DFT results

r2SCAN run on orthorhombic Hf-Cu compound HfCu [Cmcm, no. 63] finished: ΔEf = -0.13 eV/atom
r2SCAN run on triclinic As₂₄BeGe₁₆MnP₈Zn₁₄ [P1, no. 1] finished: ΔEf = -0.24 eV/atom
r2SCAN run on orthorhombic Co-Pt-Ga compound Co₂Pt₃Ga [Cmmm, no. 65] finished: ΔEf = -0.31 eV/atom
HSE06 run on SOD-zinc monoxide finished: ΔEf = -1.47 eV/atom; vs experiment: ZnO (wurtzite, P63mc): formation enthalpy = -83.17 kcal/mol, or -1.803 eV/atom
r2SCAN run on trigonal mercury scandium nitride (Hg₃Sc₇N₆) [P3̄m1, no. 164] finished: ΔEf = -1.69 eV/atom
r2SCAN run on tetragonal Ti-Ru-Zn-Al compound Ti₆Ru₃ZnAl₂ [I4/mmm, no. 139] finished: ΔEf = -0.47 eV/atom
r2SCAN run on orthorhombic yttrium aluminum silicide (Y₂AlSi₂) [Immm, no. 71] finished: ΔEf = -0.78 eV/atom
r2SCAN+D4 run on Hf2GeTe2 [R-3m] finished: ΔEf = -0.87 eV/atom
r2SCAN run on TaAsS2 [P-3m1] finished: ΔEf = -0.88 eV/atom
r2SCAN run on Sr3CrO5 [P4/ncc] finished: ΔEf = -2.83 eV/atom
r2SCAN+U+rVV10 run on Co2O3 [C2/m] finished: ΔEf = -0.92 eV/atom
r2SCAN run on orthorhombic B₃C₂Li₂N [Cmcm, no. 63] finished: ΔEf = -0.62 eV/atom
r2SCAN run on tetragonal Fe-Ni compound Fe₃Ni [P4/nmm, no. 129] finished: ΔEf = -0.02 eV/atom
r2SCAN run on trigonal rubidium hafnium phosphide (RbHf₂P₃) [P3̄m1, no. 164] finished: ΔEf = -1.10 eV/atom
r2SCAN+rVV10 run on hexagonal Zn-Al compound Zn₅Al [P6₃/mmc, no. 194] finished: ΔEf = 0.03 eV/atom
r2SCAN+U run on monoclinic V₂O₃ (vanadium trioxide) [C2/c, no. 15] finished: ΔEf = -2.52 eV/atom; vs experiment: V2O3 (R-3c): formation enthalpy = -1210 kJ/mol (298 K)